Simulation summary

compound; symmetry; theory; remark; result; lab value
GeO2; Ima2, orthorhombic; r2SCAN; doubtful: two programs disagree under PBEsol; "lattice parameter along the a axis 10.90 Å; cell length b 8.323 Å; average nearest-neighbour interatomic distance 1.736 Å; minimum distance from Ge to its nearest neighbors 1.727 Å; longest Ge bond length in the first coordination shell 1.751 Å"; -
CdSe; P42/mnm, tetragonal; HSE06; -; "lattice parameter along the a axis 7.476 Å; unit-cell edge length c 4.366 Å; calculated density 5.210 g cm⁻³; average nearest-neighbour interatomic distance 2.635 Å; minimum distance from Se to its nearest neighbors 2.635 Å; longest Se bond length in the first coordination shell 2.695 Å"; CdSe (P63mc): density 5.74 g/cm³ (300 K)